DFT results

tetragonal BaFeP(100) (space group P4/nmm, no. 129) (9.5 Å film) was studied in TM (remark: doubtful: it includes the strain energy of another functional's geometry), where its surface energy γ equals 1.14 J/m^2.